Computed values

We ran RPBE-D3//r2SCAN+rVV10 on amorphous Al₂O₃ bearing 7.2 OH per nm², with adsorbed GaCl₃ (adsorbed without dissociation, 0.90/nm²) (remark: not checked against measurements; one small patch, and a learned potential made the glass; counts from the monomer, though the vapour can be largely dimers; the surface is metastable, as it has a lower form; a bond of the surface opens) and found that its ΔE_ads (negative means binding) is -1.78 eV.
We ran transition-state theory on HSE06-D3(BJ)//r2SCAN+rVV10 on the reaction O-[C3H9Si]* + Hf(NO3)4 → O-Hf(NO3)3* + [C3H9Si]NO3 at a full inhibitor layer of (dimethylamino)trimethylsilane (bound by SiMe3(NMe2) + H* → SiC3H9* + C2H7N; 2.8 per nm²) on amorphous SiO₂ with 4.1 OH/nm² (1.45 nm² surface unit cell, gas-phase pressure of 10 Pa) (remark: not checked against measurements; one patch of a glass that a learned potential made; the slab has a lower form; with estimated vibrations) and found that its Arrhenius activation energy for reaction from the adsorbed state (250 °C) is 2.34 eV, its base-10 logarithm of the unimolecular rate constant from the adsorbed state in s⁻¹ at 250 °C is -11.0, its log10 kr (reverse reaction, kr in s⁻¹) at 250 °C is 4.7 and its log10 of the probability of reaction per gas-surface collision at 250 °C is -23.5.
When gaseous Ge(NMe2)3 (name: tris(dimethylamido)germanium) is calculated with ωB97M-V//ωB97X-D3(BJ), the energy of the optimised cation relative to the vertically ionised molecule is -0.98 eV and the energy change of the anion on relaxation from the neutral geometry is -0.91 eV.
When Nb_Y in cubic Y₂O₃ [Ia3̄] (site 8a, first coordination shell 6 × O, average site–O distance 2.28 Å) is calculated with r²SCAN (remark: the spin is unsure), the number of unpaired electrons in the +2 charge state is 0.0, the number of unpaired electrons in the +1 charge state is 1, the number of unpaired electrons in the 0 charge state is 2, the number of unpaired electrons in the -1 charge state is 3, the local magnetic moment on the Nb atom in charge state +1, within its PAW sphere is 0.72 μ_B and the local magnetic moment on the Nb atom in charge state 0, within its PAW sphere is 1.42 μ_B.
When cubic CdTe [F4̄3m] (tensile loading in the [111] direction, uniaxial stress state) is calculated with r²SCAN, the true tensile stress at 1% strain is 0.52 GPa, the true tensile stress at 2.5% strain is 1.31 GPa, the true tensile stress at 5% strain is 2.62 GPa, the true tensile stress at 7.5% strain is 3.89 GPa, the true tensile stress at 10% strain is 5.07 GPa and the true tensile stress at 12.5% strain is 6.03 GPa.
When the etch step (*Si)SiF3 + HCl(g) → *SiH + SiClF3(g) (HCl breaking the last Si-Si back bond; once the site has reacted with 2 HF) on Si(100)-(2×1) slab fully H-capped at the dimers, one H per dimer atom (lateral cell area of 1.18 nm²) is calculated with RPBE//r2SCAN+rVV10 (remark: not checked against measurements), the energy of adsorption before the reaction step (negative if bound) is 0.03 eV and the ΔE (separated reactants → separated products, best site) is -1.34 eV.
When the reaction O-H* + B2H6 → O-B2H5* + H2 on amorphous HfO₂ with 6.7 OH/nm² (lateral cell area: 1.19 nm²) is calculated with optB88-vdW//r2SCAN+rVV10 (remark: r2SCAN+rVV10 missed its lab check on barriers; a lower path may exist; one patch of a glass that a learned potential made; other bonds change too), the ETS − EIS, with the adsorbed state as initial state (IS) is 0.84 eV, the transition-state energy relative to the separated reactants is 0.23 eV and the largest on-path barrier, referenced to a local minimum along the path is 1.09 eV.
When the reaction [C4H11N]* + HfCl4 → [C4H11N]·HfCl4 at a full inhibitor layer of butylamine (bound by BuNH2 → C4H11N*; 1.7 per nm²), less one molecule per cell, on non-crystalline Si₃N₄ with 4.3 surface NH₂ and 4.3 surface NH per square nanometer (1.16 nm² surface unit cell, gas-phase pressure of 10 Pa) is calculated with transition-state theory on rev-vdW-DF2//r2SCAN+rVV10 (remark: not checked against measurements; its edge-sharing tetrahedra may be unusually reactive; one patch of a glass that a learned potential made; the reference layer relaxed to a lower form; the slab has a lower form; with estimated vibrations), the base-10 logarithm of the unimolecular rate constant from the adsorbed state in s⁻¹ at 250 °C is -8.6.
We ran r²SCAN on F on O's site next to Si on Zr's site in monoclinic ZrO2 [P21/c] (charge -1, at a 4-fold site of O, C1 symmetry, atom: the defect's F, with 3 Zr, 3 O and 1 Si as neighbours) and found that its largest eigenvalue of the on-site force-constant matrix (all other atoms held fixed) is 9.90 eV/Å², its middle eigenvalue of the on-site force-constant matrix with all other atoms held fixed is 8.59 eV/Å² and its minimum principal value of the onsite force-constant tensor Φii (all other atoms clamped) is 6.74 eV/Å².
We ran HSE on polar o-HfO₂ (Pca21) with 12.5% Al on the cation sublattice, 3.12% compensating vacancies on the O sublattice and sequential dopant filling of neighboring cation planes normal to the a axis (no applied stress, Hf₂₈Al₄O₆₂ model cell, single-domain crystal, axis convention: 1 the longest axis, 3 parallel to P on the fluorite-referenced branch) (remark: not checked against measurements; the polar phase is strongly distorted) and found that its elastic stiffness constant C11 is 158 GPa, its elastic stiffness constant C22 is 345 GPa, its elastic stiffness constant C33 is 324 GPa, its elastic stiffness constant C23 is 92 GPa, its elastic stiffness constant C13 is 0.0 GPa and its elastic stiffness constant C12 is 61 GPa.
When the gas-phase reaction [ZnMe(OiPr)]2 → 2 ZnMe(OiPr) is calculated with CCSD(T)//PBE0-D3(BJ) (remark: not checked against measurements), the dissociation enthalpy (T = 298 K) is 171.4 kJ mol⁻¹.
When the interface between fcc Ag(111) and hcp Ru(0001) (layers listed bottom to top, 12:13 commensurate supercell, up to 1.6% strain, close-packed directions misaligned by 16° between successive crystals) is calculated with r²SCAN (remark: an idealized interface), the σ_Bader(Ag, bottom) is -0.4 e/nm² and the upper ruthenium net Bader charge per unit area is 0.4 e/nm².
When a Br atom (bonded to Ti, and to 3 Ru of the surface; one of 2 alike) of intact adsorbed TiBr4 on pristine ruthenium (0001) substrate (adsorbed at a surface density of 0.99 × 10¹⁴ per cm²) is calculated with r2SCAN on r2SCAN+rVV10 geometries (remark: partly dissociated, with a bond stretched by over 18%), the ground-state QTAIM charge of Br is -0.42 e, the Br Bader charge (core-hole state, incl. hole charge) is -0.01 e and the Bader electrons gained by the adsorbate upon core-hole creation (overestimates the charge transfer) is 0.68.
We ran r2SCAN-D4//ωB97X-D3(BJ) on the gas-phase dissociative electron attachment e⁻ + GeCl2(OMe2) → GeCl2⁻ + Me2O (remark: not checked against measurements) and found that its minimum energy thermochemically required for the reaction at 0 K is -0.84 eV.
We ran transition-state theory on r2SCAN+rVV10 on the reaction C6H6N* + H2 → aniline + H* at a full inhibitor layer of aniline (bound by aniline + OH* → C6H6N* + H2O; 4.2 per nm²) on Cu2O(100) with 5.6 bridging OH per nm² (a model of copper's native oxide) (1.43 nm² cell, gas at 10 Pa) (remark: this method missed its lab check on layers' densities and losses; a higher saddle may lie on the way; a lower path may exist) and found that its log10 kr (reverse reaction, kr in s⁻¹) at 250 °C is 2.7 and its log10 of the probability of reaction per gas-surface collision at 250 °C is -17.1.
We ran harmonic transition-state theory on r2SCAN+rVV10//rev-vdW-DF2 on the reaction Ir(EtCp)(cod)* → Ir(cyclo[CCH2CH2CHCHCH2CH2CH])(EtCp)* + H* on Ir(111) precovered with 7.4 O per nm² (1.61 nm² cell, cod: 1,5-cyclooctadiene) (remark: the same calculation in rev-vdW-DF2 missed its lab check on clean surfaces' barriers; includes a transfer of charge that depends on the cell, and is probably overstated; may be too fast, as any rise to the separated fragments isn't counted) and found that its decadic logarithm of the forward rate coefficient in s⁻¹ at 200 °C is 2.8, its decadic logarithm of the forward rate coefficient in s⁻¹ at 300 °C is 4.6 and its decadic logarithm of the forward rate coefficient in s⁻¹ at 400 °C is 5.9.
When one Cr atom on a free-standing GaS monolayer missing one S atom from its upper face (at the site where it settles coming from above) is calculated with r2SCAN+rVV10 (remark: this method missed its lab check), the height above the mid-plane of the sheet is 2.73 Å.
We ran r²SCAN on Si_As in AlAs and found that its number of unpaired electrons in the 0 charge state is 1 and its number of unpaired electrons in the -1 charge state is 0.0.
We ran HSE06+D3(BJ) on an O DB (two Hf backbonds) + H near the a-HfO₂/ML-WS₂ interface (1.2 angstroms inside the HfO₂ (amorphous) from interface 1) (remark: one site in one model; shallow levels aren't counted; a lower structure may be missing) and found that its stable charge state q for all Fermi levels in the gap of the WS₂ monolayer is 0.00 e.
We ran r²SCAN on an In atom (bonded to 5 O; 3.88 Å from the defect) at an O vacancy holding one H (charge +1; as H on metal; the missing O was bonded to 3 Ga and 1 Zn; nearest metals Ga at 2.1 Å, Zn at 2.2 Å, Ga at 2.4 Å, Ga at 2.5 Å and Ga at 3.1 Å) in amorphous InGaZnO4 of low density (5.53 g/cm³) (remark: such values missed their lab check, which had only other elements; a learned potential made the glass; the structure isn't a minimum in HSE06) and found that its ¹¹⁵In nuclear quadrupole coupling constant (C_Q) is 71 MHz and its ηQ is 0.56.
We ran PBE0-D3(BJ) on gaseous SeF and found that its permanent dipole moment is 1.42 D, its orbital energy of the HOMO is -7.00 eV, its computed H-L gap is 2.57 eV, its ZPVE is 4.2 kJ mol⁻¹, its standard absolute molar entropy, 298 K is 234 J/(mol K) and its harmonic wavenumber of the strongest infrared band is 706 1/cm.
When a vacancy of O next to a vacancy of O in alpha-quartz GeO2 [P3121] (charge +1, spin 1/2, about C1 symmetry, nucleus: Ge with 4 O at 1.70 to 1.92 Å, part of the defect, 4.74 Å from the atom with the most spin) is calculated with r2SCAN on HSE06 geometries (remark: this charge is never the stable one; the isotropic part lacks core polarization), the isotropic ⁷³Ge hyperfine constant is 0.01 MHz and the anisotropic ⁷³Ge hyperfine coupling constant b (A∥ = a + 2b) is -0.03 MHz.
When (CH₃)₃CN(ads) → CH₃C(CH₂)(CH₃)N(ads) + H(ads) on the W(110) surface is calculated with harmonic transition-state theory on optB88-vdW//rev-vdW-DF2 (remark: the same calculation in rev-vdW-DF2 missed its lab check on barriers), the decadic logarithm of the forward rate coefficient in s⁻¹ at 200 °C is 4.1, the decadic logarithm of the forward rate coefficient in s⁻¹ at 300 °C is 5.6, the decadic logarithm of the forward rate coefficient in s⁻¹ at 400 °C is 6.7 and the log10 kb (s⁻¹ per site, unit coverages) at 300 °C is 3.6.
When the reaction SiCl2(g) + Cl* → SiCl3* (insertion in a surface bond) at a surface Si atom on Cl-terminated Si(001)-(2×1) with one subsurface P atom directly below the reaction site (2.36 nm² slab cell) is calculated with r2SCAN+rVV10, the ΔE_ZPE for the forward barrier, measured from the beginning of the path is 0.01 eV, the zero-point correction to ETS, with the separated reactants as the zero of energy is 0.02 eV, the ΔZPE_ads before reaction is 0.04 eV and the zero-point energy correction to the reaction energy from the separated reactants to the product is 0.06 eV.